First-principles data

BeCu2Br4 (I-42m) | PBEsol+D3(BJ) | directionally averaged hole effective mass (harmonic mean) 1.262 m_0
ordered In₀.₂₅Ga₀.₇₅As (R3m, rhombohedral) | DFT (LDA) | average volume per atom 23.6 Å³/atom
CaCo₂Si₂ (I4/mmm, tetragonal), +1% [110] uniaxial strain | hybrid DFT (HSE06) (remark: without LO-TO splitting) | ω_max(Γ) 403 cm^-1
Y₂C₃N₆ (C2/m, monoclinic) | hybrid DFT (HSE06) | calculated electronic band gap 3.59 eV
Nb2S5 (Fdd2) | hybrid DFT (HSE06) | calculated minimum direct energy gap 1.445 eV
Cs₂SiCl₄Br₂ (I4/mmm, tetragonal) | MS-PBEl | conduction-band effective mass 0.78 m_0
Sr₂Sc₂O₅ (C2/m, monoclinic), at 2.5 GPa | SevenNet-0 (machine-learned potential) | average volume per atom 14.1 Å³/atom
Sc2NiAg (P4/mmm) | DFT (r2SCAN) | phonon-limited in-plane resistivity ρ_ab at 300 K 20.42 μΩ-cm | c-axis electron-phonon resistivity at 300 K 20.73 μΩ-cm | dimensionless electron–phonon coupling λ_el-ph 0.487 | electron mean free path λ (300 K) 4.679 nm
MgRh5 (P-62m), -1% biaxial strain in the (0001) plane | DFT (r2SCAN) | average volume per atom 13.9 Å³/atom
NaTaO3 (R3c) | hybrid DFT (HSE06) | calculated electronic band gap 3.92 eV [measured: NaTaO3 (perovskite, Pnma): band gap = 4.0 eV (powder, solid-state synthesis at 850 °C)]
LiBeN (P6₃/mmc, hexagonal) | DFT (r2SCAN) | lattice constant a 2.863 Å | cell parameter along the c axis 6.480 Å | calculated density 2.162 g/cm^3 | mean nearest-neighbour distance 1.874 Å
Mg₂Zn₄S₃Te₃ (P3m1, trigonal) | DFT (PBEsol) (remark: without LO-TO splitting) | ω_max(Γ) 379 cm^-1
SrSn2Se3 (Immm) | PET-OMAD-S (machine-learned potential) | average volume per atom 27.8 Å³/atom
Pb4AtI7 (Cm) | r²SCAN+rVV10 | calculated density 6.246 g/cm^3 | mean nearest-neighbour distance 3.242 Å | lattice constant a 29.47 Å | unit-cell parameter b 4.568 Å | cell parameter along the c axis 7.903 Å | lattice angle β of the conventional cell 105.6 degrees
wurtzite boron phosphide (P6₃mc, hexagonal), +0.5% equibiaxial strain in (101̄0) | DFT (PBEsol) | elastic strain energy 0.792 meV atom⁻¹ | average in-plane stress (tensile positive) 2.237 GPa
K₂PtSe₂ (Cmc2₁, orthorhombic) | DFT (PBEsol) | transverse sound velocity v_t of the polycrystalline aggregate 1.549 km/s | Debye temperature from elastic constants 171.7 K